BiSbSeTe₂, two-dimensional structure, parallel-stacked bilayer, Te on top of Te by PBE+D3 => interlayer binding energy of the bilayer 0.209 J/m2